DFT results

Calculations on YScCu2Ga2 (P-3m1) (at 3 GPa) with DFT-r2SCAN yield a length of lattice vector a of 4.225 Å, a c of 6.695 Å, a mass per unit volume of 6.425 g/cm3, an average nearest-neighbor distance ⟨d_NN⟩ of 2.610 Å, a d_min(Ga–first shell) of 2.440 Å and a maximum distance from Ga to its first-shell neighbors of 2.440 Å.

With DFT-PBEsol, we obtain for MgHg3Se2Te2 (P3m1, trigonal) (P = 8 GPa) a length of lattice vector a of 4.253 Å, a c of 14.01 Å, a mass per unit volume of 7.866 g/cm3, an average nearest-neighbor distance ⟨d_NN⟩ of 2.587 Å and a mean bond length between the Hg site and its 4 nearest neighbours of 2.608 Å.

With DFT-PBEsol, we obtain for La2Pb2S3OCl2 (Pm, monoclinic) a length of lattice vector a of 6.863 Å, a cell parameter along the b axis of 4.108 Å, a c of 10.70 Å, a mass per unit volume of 4.966 g/cm3, an average nearest-neighbor distance ⟨d_NN⟩ of 2.624 Å and a lattice parameter β (conventional cell) of 104.1 deg.

Calculations on WPd2Ag (P4/mmm) (+0.75% biaxial strain in the (001) plane) with DFT-r2SCAN yield a length of lattice vector a of 2.818 Å, a c of 7.883 Å, a mass per unit volume of 13.38 g/cm3, an average nearest-neighbor distance ⟨d_NN⟩ of 2.751 Å, a d_min(Ag–first shell) of 2.818 Å and a maximum distance from Ag to its first-shell neighbors of 2.879 Å.